formula; space group; case; functional; remark; σ_n (direct multiphonon, 300 K, q = +2) [cm²]; direct nonradiative multiphonon hole capture cross section at room temperature, initial charge state +1 [cm²]
IGZO; P2/m, #10; Sn(Ga)–V(O) center, no cation disorder, O site with first shell of 2 Ga + 2 Zn at mean distance 1.99 Å, net spin moment 1 μB in charge state +2 and 0 μB in charge state +1; HISS + one-dimensional multiphonon theory with HSE06 coupling; "one charge is never the lowest (negative U); the pair isn't bound at some charges; other routes probably dominate; such values missed their lab check badly, and real capture can be far faster"; 2.3e-16; 1.6e-20